compound & symmetry & case & theory & remark & result & observed \\
\hline
ReMo$_{3}$S$_{8}$ & Pmm2, #25 & - & r2SCAN & - & electronic density of states near the Fermi level (within about 0.4 eV) 0.228 states/eV per atom & - \\
FeNiP$_2$I$_2$ & Pm & at 6 GPa & r2SCAN & - & cell volume per atom 18.1 Å³/atom & - \\
AuVO$_2$ & R$\bar{3}$m & - & PBE & - & electronic density of states near the Fermi level (within about 0.2 eV) 0.460 states/eV per atom; Fermi velocity averaged over the Fermi surface 3.140 10⁵ m/s; spin polarisation in the vicinity of the Fermi level 83.05 % & - \\
Ga$_4$B$_3$P$_7$ & Cm & under uniaxial strain of -1.5% in the [001] direction & PET-OMAD-S (machine-learned potential) & - & strain-induced change in total energy 2.320 meV atom⁻¹; σ (uniaxial, tension positive) -3.068 GPa & - \\
Ge$_2$OF$_2$ & C2/m & - & rev-vdW-DF2 & - & calculated band gap 3.25 eV & - \\
NbWTe4 & Pmn21 & - & PBE & - & electronic density of states near the Fermi level (within about 0.4 eV) 0.368 states/eV per atom & - \\
V$_9$GaGe$_2$ & Pmmm & - & PBE & - & length of lattice vector a 4.769 Å; cell parameter along the b axis 4.773 Å; cell length c 14.33 Å & - \\
Be$_2$HgZn$_3$S$_6$ & P3m1 & - & MACE-MPA-0+D3(BJ) (machine-learned potential) & - & elastic stiffness c44 21.55 GPa; Hill-averaged Poisson ratio 0.336; longitudinal wave velocity of the polycrystalline aggregate 5.123 km s⁻¹; transverse wave speed c$_T$ in a polycrystalline solid 2.549 km s⁻¹; Debye temperature (elastic) 321.5 K & - \\
CoNiAl$_2$ & P2/m & - & PET-OMat-S (machine-learned potential) & - & Hill shear modulus 69.27 GPa; isotropic Young's modulus in the Voigt–Reuss–Hill (VRH) scheme 182.2 GPa; Hill-averaged Poisson ratio 0.315; longitudinal wave velocity of the polycrystalline aggregate 6.529 km s⁻¹; transverse wave speed c$_T$ in a polycrystalline solid 3.392 km s⁻¹; Debye temperature (elastic) 496.0 K & - \\
NbReS$_2$Se$_2$ & P3m1 & - & r2SCAN & doubtful: it includes the strain energy of another functional's geometry & formation energy -0.69 eV atom⁻¹ & - \\
AlNbRu6 & P4/mmm & - & LAK & - & electronic density of states near the Fermi level (within about 0.2 eV) 1.221 states/eV per atom & - \\
HfMoSi & Pnma & [010], [001] shear strain component = +4.5% & PET-MAD-S 1.6 (machine-learned potential) & - & strain-induced change in total energy 13.13 meV atom⁻¹; shear stress τ 5.697 GPa & - \\
cubic perovskite SrCoO$_3$ & - & - & r2SCAN & - & electronic density of states near the Fermi level (within about 0.2 eV) 0.595 states/eV per atom; spin polarisation in the vicinity of the Fermi level -70.37 %; largest single-site spin moment (m$_{max}$) 2.116 μB & ordered moment 2.5 μB (cubic perovskite, single crystal, for Co, high-pressure synthesis) \\
InGaTe$_3$ & P6$_3$/mmc & - & PBEsol & - & cell volume per atom 31.3 Å³/atom & - \\
YHg & Pm$\bar{3}$m & biaxially strained by -1% in the (001) plane & PET-OMat-S (machine-learned potential) & - & strain-induced change in total energy 1.200 meV atom⁻¹; mean in-plane normal stress in the tension-positive convention -0.738 GPa & - \\
NaBiTe2 & P4/mmm & - & MACE-MPA-0 (machine-learned potential) & - & cell volume per atom 32.2 Å³/atom & - \\
CoNi21InSi6 & F-43m & - & PBE & - & cell volume per atom 11.9 Å³/atom & - \\
GaBNP & P-6m2 & - & PBE+D3(BJ) & without LO-TO splitting & highest Γ-point phonon frequency 971 cm^-1 & - \\
InGaSb$_2$ & P3m1 & - & RPBE & - & cell volume per atom 34.4 Å³/atom & - \\
Mo2 Te8 Ti1 W1 & Pmm2 & uniaxially strained by +1.5% along [100] & optB88-vdW & - & electronic density of states near the Fermi level (within about 0.4 eV) 0.419 states/eV per atom & - \\
SrMnSbF & P4/nmm & +3% strain along [001], no Poisson relaxation & PBEsol & - & ⟨d$_{NN}$⟩ 2.588 Å; shortest bond length from Mn to its first coordination sphere 2.671 Å; longest Mn–neighbour distance in the first coordination sphere 2.976 Å & - \\
Ga$_6$P$_2$As$_3$Sb & Cm & - & PBE & - & cell volume per atom 24.2 Å³/atom & - \\
Hf$_3$ZrO$_8$ & I$\bar{4}$2m & under uniaxial strain of -1% in the [001] direction & PBEsol & - & calculated band gap 4.28 eV & - \\
W$_2$SeTe$_3$ & P$\bar{3}$m1 & - & r2SCAN+D3(BJ) & - & calculated E$_g$^dir 0.543 eV & - \\
TaW$_2$S$_5$Se & - & 2D form & optB88-vdW & - & electronic density of states near the Fermi level (within about 0.2 eV) 0.308 states/eV per atom & - \\
MgZnO$_2$ & P3m1 & biaxially strained by -1.5% in the (0001) plane & PBEsol & - & lowest Γ-point phonon frequency excluding acoustic modes (imaginary reported as negative) 124.6 cm^-1; ⟨ε$_∞$⟩ 3.776; directionally averaged long-wavelength refractive index 1.943 & - \\
WTaSe$_2$Te$_2$ & P3m1 & at 4 GPa & optB88-vdW & - & cell volume per atom 23.1 Å³/atom & - \\
cubic perovskite KNbO$_3$ & - & - & MACE-MPA-0 (machine-learned potential) & - & lowest Γ-point phonon frequency excluding acoustic modes (imaginary reported as negative) -217.9 cm^-1 & - \\
InGa2Al2Sb5 & R3m & -1% biaxial strain in the (0001) plane & PET-MAD-S 1.6 (machine-learned potential) & - & strain-induced change in total energy 2.013 meV atom⁻¹; mean in-plane normal stress in the tension-positive convention -1.065 GPa & - \\
Ba$_2$Zr$_2$Se$_3$Te$_3$ & P$\bar{6}$m2 & - & PBE & - & formation energy -1.37 eV atom⁻¹ & - \\
cubic perovskite BaRuO$_3$ & - & - & PBEsol & - & electronic density of states near the Fermi level (within about 0.2 eV) 0.710 states/eV per atom; spin polarisation in the vicinity of the Fermi level 3.43 %; largest single-site spin moment (m$_{max}$) 0.588 μB & - \\
W$_3$GaN & Pm$\bar{3}$m & - & PBEsol & - & cell volume per atom 13.6 Å³/atom & - \\